Computed values

Within r2SCAN on HSE06 geometries, the O–O complex (O_N–O_i) in β-silicon nitride (charge 0, spin 1/2, on the N site with 3 Si at a mean 1.73 Å, about Cs symmetry) is found to have a net spin on all the N atoms of 0.40 electrons, a net spin on all the O atoms of 0.61 electrons and a net spin on all the Si atoms of -0.01 electrons.